wurtzite AlN (P63mc), Zr on Al's site next to interstitial H, charge 0, atom: Zr with 1 H at 1.86 Å and 5 N at 2.05 to 2.92 Å, part of the defect by r²SCAN -> ground-state Bader charge of Zr 2.25 e
cubic TiN (Fm3̄m), brittle cleavage along a (100) sheet of Zr solutes occupying Ti lattice sites, 2.79 Zr per nm² or 1 per 4 primitive cells of the plane, neutral cell, cut between atomic planes 2.12 Å apart, with Ti and N outermost on both sides, with Zr in the crystal before cleaving by r²SCAN -> QTAIM atomic charge q(Zr) 2.08 e, closest Zr-N contact 2.171 Å, expansion perpendicular to the sheet 0.11 Å